Calculated properties

Q: What does r2SCAN+SOC give for Pb3Hg2ZnS6 (P3m1)?
A: The volume is 28.8 Å³ per atom.

Task: estimate the r2SCAN+SOC result for ordered In0.75Ga0.25P0.5Sb0.5 (C2/m, #12) (in the In3GaAs2Sb2 lattice).
Answer: density of states within about 0.2 eV of the Fermi level 0.448 states/eV per atom

Q: What does PBEsol give for BeCd2Zn5S8 (R3m, #160)?
A: The mean electron effective mass is 0.18 electron masses.

Q: What does PBEsol give for CdNbCu4 (F-43m, #216)?
A: The density of states within about 0.2 eV of the Fermi level is 0.905 states/eV per atom, the shear modulus (Hill average) is 63.19 GPa, the Young's modulus (Hill average) is 167.7 GPa, the elastic constant C11 is 221.2 GPa, the elastic constant C12 is 131.5 GPa and the elastic constant C44 is 79.53 GPa.

Q: What does LDA give for HfMnCuRh (F-43m, #216)?
A: The formation energy is -0.12 eV per atom.

Task: estimate the r2SCAN+D3(BJ) result for CaScZn4 (Pmmm, #47).
Answer: formation energy -0.32 eV per atom

Task: estimate the rVV10 result for MoGaOBr4 (C2, #5) (in the MoGaOCl4 lattice).
Answer: density of states within about 0.2 eV of the Fermi level 0.090 states/eV per atom, spin polarisation near the Fermi level 6.21 % and largest spin moment on one atom 0.436 μB

Q: What does r2SCAN+SOC give for LiScTe2 (P-3m1)?
A: The calculated smallest direct gap is 1.244 eV.

Task: estimate the HSE06 result for ordered In0.5Al2.5P2Bi (P3m1, #156).
Answer: calculated band gap 0.00 eV

Q: What does PBEsol give for SrNi2Si2 (I4/mmm, #139)?
A: The bulk modulus is 90 GPa.

Q: What does LDA give for ordered Zn0.25Hg0.75S (R3m, #160)?
A: The lowest optical phonon at the zone centre (negative if imaginary) is 21.19 cm⁻¹.

Q: What does r2SCAN+SOC give for Ag4CuAl5 (P-6m2)?
A: The volume is 15.8 Å³ per atom.